DFT results

wurtzite aluminium antimonide, Cmc21 symmetry before relaxation / GGA-PBEsol / total energy with respect to the NaCl-type structure: -148.6 meV/atom
rhombohedral GeS (germanium(II) sulfide) [R3m] / vdW-DF-C09 / total energy with respect to the NaCl-type structure: -2.02 meV/atom
hexagonal NbN (niobium(III) nitride) [P6_3mc] / PET-MAD-S 1.6 (machine-learned potential) / total energy with respect to the NaCl-type structure: 206.1 meV/atom
galena (lead monosulfide), R3m starting geometry / GGA-PBEsol / total energy with respect to the NaCl-type structure: 0.00 meV/atom / Voigt-Reuss-Hill Poisson ratio ν_VRH: 0.267 / isotropic aggregate VP: 3.682 km/s / shear sound speed (polycrystalline): 2.075 km/s / elastic Debye temperature θD: 232.8 K [experimental value: Poisson's ratio = 0.28 (300 K, ultrasonic pulse-echo), longitudinal speed of sound = 3460 m/s, or 3.46 km/s (NaCl type), transverse speed of sound = 1840 m/s (cubic, 298 K), Debye temperature = 228 K]
hexagonal SnTe (stannous telluride) [P6_3/mmc], initialized in the NiAs-type phase / AM05 (remark: doubtful: it includes the strain energy of another functional's geometry) / total energy with respect to the NaCl-type structure: 54.59 meV/atom
hexagonal HfC (hafnium(IV) carbide) [P-6m2] / PET-MAD-S 1.6 (machine-learned potential) / total energy with respect to the NaCl-type structure: 800.0 meV/atom
tetragonal GeSb (germanium antimonide) [P4/mmm] / MACE-MPA-0 (machine-learned potential) / total energy with respect to the NaCl-type structure: 96.67 meV/atom
hexagonal PbTe (lead monotelluride) [P6_3/mmc] / WC (remark: doubtful: it includes the strain energy of another functional's geometry) / total energy with respect to the NaCl-type structure: 42.09 meV/atom
GeTe [Ibam] / r2SCAN meta-GGA (remark: doubtful: it includes the strain energy of another functional's geometry) / total energy with respect to the NaCl-type structure: 79.21 meV/atom
rhombohedral germanium(II) selenide / rev-vdW-DF2 / total energy with respect to the NaCl-type structure: -11.72 meV/atom
CsCl-type silver monochloride / DFT-LDA / total energy with respect to the NaCl-type structure: 124.3 meV/atom
alpha-caesium chloride [Pm-3m] / GGA-PBEsol / total energy with respect to the NaCl-type structure: 12.32 meV/atom
cubic LiF (lithium fluoride) [F-43m] / r²SCAN+D3(BJ) / total energy with respect to the NaCl-type structure: 71.21 meV/atom
tetragonal BaO (baria) [P4/nmm] / TPSS (remark: doubtful: it includes the strain energy of another functional's geometry) / total energy with respect to the NaCl-type structure: 107.6 meV/atom
B3 calcium monotelluride / GGA-PBE / total energy with respect to the NaCl-type structure: 238.9 meV/atom
BaS [F-43m] / PBE+D3(BJ) (remark: doubtful: it includes the strain energy of another functional's geometry) / total energy with respect to the NaCl-type structure: 311.3 meV/atom
cubic CsBr (caesium bromide) [F-43m] / GGA-PBEsol / total energy with respect to the NaCl-type structure: 104.7 meV/atom
zinc-blende lithium bromide / GGA-PBE (remark: doubtful: it includes the strain energy of another functional's geometry) / total energy with respect to the NaCl-type structure: -26.48 meV/atom
B3 magnesium monoxide / SCAN / total energy with respect to the NaCl-type structure: 151.6 meV/atom
cubic MgS (magnesium monosulfide) [F-43m] / PBE0 (remark: doubtful: it includes the strain energy of another functional's geometry) / total energy with respect to the NaCl-type structure: 24.11 meV/atom
cubic VN (vanadium(III) nitride) [F-43m] / PET-OMat-S (machine-learned potential) / total energy with respect to the NaCl-type structure: 150.0 meV/atom
cubic LiCl (lithium chloride) [Pm-3m] / SevenNet-l3i5 (machine-learned potential) / total energy with respect to the NaCl-type structure: 257.6 meV/atom
hexagonal TiC (titanium(IV) carbide) [P-6m2] / revPBE (remark: doubtful: it includes the strain energy of another functional's geometry) / total energy with respect to the NaCl-type structure: 665.4 meV/atom
PbSe [F-43m] / PET-MAD-S 1.6 (machine-learned potential) (remark: doubtful: it includes the strain energy of another functional's geometry) / total energy with respect to the NaCl-type structure: 246.3 meV/atom
ScN [P63/mmc] / r2SCAN meta-GGA (remark: doubtful: it includes the strain energy of another functional's geometry) / total energy with respect to the NaCl-type structure: 347.4 meV/atom
hexagonal KCl (muriate of potash) [P6_3/mmc] / r2SCAN meta-GGA (remark: doubtful: it includes the strain energy of another functional's geometry) / total energy with respect to the NaCl-type structure: 65.54 meV/atom
hexagonal YN (yttrium(III) nitride) [P-6m2] / WC (remark: doubtful: it includes the strain energy of another functional's geometry) / total energy with respect to the NaCl-type structure: 474.6 meV/atom
hexagonal HfN (hafnium(III) nitride) [P6_3mc] / PET-OMAD-S (machine-learned potential) / total energy with respect to the NaCl-type structure: 406.6 meV/atom
hexagonal LuSe (lutetium monoselenide) [P6_3/mmc] / DFT-LDA (remark: doubtful) / total energy with respect to the NaCl-type structure: 46.84 meV/atom
NbC [P-6m2] / GGA-PBE (remark: doubtful: it includes the strain energy of another functional's geometry) / total energy with respect to the NaCl-type structure: 413.7 meV/atom
hexagonal AlN (aluminium nitride) [P6_3/mmc] / r2SCAN meta-GGA (remark: doubtful: it includes the strain energy of another functional's geometry) / total energy with respect to the NaCl-type structure: 178.1 meV/atom
CsCl-type sodium bromide / DFT-LDA / total energy with respect to the NaCl-type structure: 137.4 meV/atom